[HSE06] orthorhombic BNbRu (Pmma, no. 51), r2SCAN-optimized geometry with lattice parameters b < c < a: Sharvin conductance per unit area through the (001) plane = 0.247 ×10¹⁵ S/m², Sharvin conductance per unit area through the (100) plane = 0.308 ×10¹⁵ S/m², Sharvin conductance per unit area through the (010) plane = 0.734 ×10¹⁵ S/m², Sharvin conductance per unit area through the (110) plane = 0.716 ×10¹⁵ S/m², Sharvin conductance per unit area through the (101) plane = 0.278 ×10¹⁵ S/m², Sharvin conductance per unit area through the (011) plane = 0.671 ×10¹⁵ S/m²
[CCSD(T)//PBE0-D3(BJ)] the gas-phase reaction SiCl3(OMe) → SiCl2(OMe) + Cl: bond strength as the dissociation enthalpy at T = 298 K = 466.9 kJ/mol
[RPBE] cubic molybdenum (Im-3m, no. 229), under uniaxial tension along [100], all other stress components relaxed (remark: the same calculation in r2SCAN missed its lab check): ideal tensile strength (ITS, first local maximum in true stress) = 27.4 GPa
[rev-vdW-DF2] Al(N(CH3)2)(CH3)2* on Al-terminated Al3Ti(110) (remark: this method missed its lab check; some starts fell apart, so it may be short-lived): adsorption energy E_ads (negative = bound) = -1.69 eV, formation energy relative to Al(s), CH4(g), NH3(g) and H2(g) = 1.15 eV